compound & space group & case & theory & result \\
\hline
MgZn2S2Te & P3m1 & neutral Mg-on-Zn antisite (next to 1 S and 3 Te), 54-atom cell, from the pure elements & DFT-PBEsol & energy of formation -0.60 eV \\
tetragonal Ti-Nb-Al compound Ti$_2$NbAl$_5$ & I4/mmm & $\mathrm{Zn_{Al}}$ defect (next to 8 Al and 4 Nb), 1 in 25 & r²SCAN+rVV10+SOC & substitutional energy 0.12 eV \\
triclinic Ca-Ag-Zn compound CaAg$_{11}$Zn & P-1 & $\mathrm{V_{Ag}}^{0}$ defect (next to 9 Ag, 2 Ca and 1 Zn), 26-atom cell & BEEF-vdW & electronic DOS in a window of about ±0.4 eV centered on the Fermi energy 0.315 states/eV per atom \\
hexagonal calcium iridium oxide (Ca$_5$Ir$_3$O$_{12}$) & P-62m & - & optB88-vdW & electronic DOS in a window of about ±0.4 eV centered on the Fermi energy 0.531 states/eV per atom \\